formula, space group, theory, B_0 [GPa]
Ba3Sr2Ca, "Pm, #6", DFT-HSE06, 10
VRu2Zn, "Immm, #71", DFT-PBEsol, 254